Computed values

[r2SCAN+D4] Ca2B2SiO7 (P-421m), (100) surface plane, 10.6 Å thick film: electron affinity χ = 0.88 eV
[LDA] Al2O3 (C2/c), (110) surface plane, 9.3 Å thick film: electron affinity χ = 4.30 eV; vs observed: Al2O3 (amorphous): electron affinity 3 eV
[HSE] PbAt2 (R-3m), atomically thin sheet, 2 monolayers: electron affinity χ = 3.76 eV
[HISS] CsHg2GaSe4, (001) film, about 9 Å thick (on the ordered crystal's own axes): electron affinity χ = 3.48 eV